Formula & Symmetry & System & Theory & Near-Fermi-level density of states (DOS, window half-width ≈ 0.4 eV) [states/eV per atom] \\
\hline
ThGa & #62 & neutral N interstitial defect (N$_{\mathrm{i}}$), 32-atom cell & r²SCAN & 0.757 \\
Ni$_{2}$CuTe$_{4}$ & #227 & - & GGA-PBE & 0.628 \\
TiTaSiGe & #59 & - & PW91 & 0.496 \\
LaB$_{6}$ & #221 & - & GGA-PBEsol & 0.129 \\
alpha′-Ag3In & Pm-3m & - & GGA-PBEsol & 0.302 \\
SnSi$_{2}$Ge$_{3}$ & #156 & Sb-for-Ge substitution (Sb$_{\mathrm{Ge}}$) (site 1 of 3), 1 in 12 & GGA-PBEsol & 0.171 \\
TaNbN2 & Pmm2 & - & r²SCAN & 0.066 \\
Mo$_{3}$CP$_{2}$ & #155 & O-for-C substitution (O$_{\mathrm{C}}$), 1 in 4 & r²SCAN & 0.522 \\
PdCoIr$_{2}$Si$_{8}$ & #65 & Pt-for-Ir substitution (Pt$_{\mathrm{Ir}}$), 1 in 4 & PW91 & 0.230 \\
TaNb3As2P2 & Pmm2 & - & r²SCAN & 0.231 \\
HfZrTiN$_{3}$ & #156 & under +1.5% of biaxial strain in the (0001) plane & GGA-PBEsol & 0.342 \\
TiMoS$_{4}$ & #187 & - & r²SCAN & 0.166 \\
TiTaSi$_{2}$ & #187 & Zr-for-Ti substitution (Zr$_{\mathrm{Ti}}$), 25% Zr & SCAN & 0.461 \\
Sn$_{4}$As$_{3}$ & #166 & neutral Sn monovacancy (V$_{\mathrm{Sn}}$) (6-fold site), 28-atom cell & LAK & 0.311 \\
In$_{2}$AlP$_{3}$ & #164 & neutral In monovacancy (V$_{\mathrm{In}}$), 24-atom cell & RPBE & 0.542 \\
ZrTa$_{4}$C$_{5}$ & #166 & - & GGA-PBE & 0.290 \\